Computed values

Formula & Symmetry & System & Functional & Remark & Theoretical minimum direct energy gap [eV] & experiment \\
\hline
In1 N6 Sc4 Y1 & P2/m & - & HSE06 & - & 1.558 & - \\
LiYPo2 & R-3m & - & TM & - & 1.827 & - \\
hexagonal diamond Si & P63/mmc & -1.2% biaxial strain in the (11-20) plane & LDA & doubtful: the gap is so narrow that the bands may be crossed or inverted & 0.797 & unstrained Si (diamond, Fd-3m): smallest direct gap 3.4 eV (approximate) \\
C1 Ge1 Si1 Sn1 & I2₁2₁2₁ & - & HSEsol & - & 1.356 & - \\
gallium arsenate (GaAsO₄) & C222₁ & - & SCAN0 & - & 6.668 & - \\
dimorphite (tetraarsenic trisulfide) & - & biaxial ε∥ = -1%, (001) plane & DD-r²SCANH & doubtful: the cell may not be fully relaxed & 3.485 & - \\
C₆H₁₀Cl₄N₄Pd & P-1 & in the C₆H₁₀Cl₄N₄Ni lattice & HSE06+D3 & - & 3.613 & - \\
F2 O6 Sc1 Se2 Y1 & Pm & +1.6% biaxial strain in (010), no Poisson relaxation & GLLB-SC & - & 6.513 & - \\